When Sn_1 on Pt(100) is calculated with r2SCAN+rVV10, the d_min(adatom–Pt) at the lowest-energy adsorption site is 2.67 Å, the adatom height at the lowest-energy site, relative to the outermost atom of the clean surface is 1.83 Å, the Bader charge at the lowest-energy site is 0.81 e and the size of the adatom's Hirshfeld spin moment at its lowest-energy binding site is 0.00 Bohr magnetons.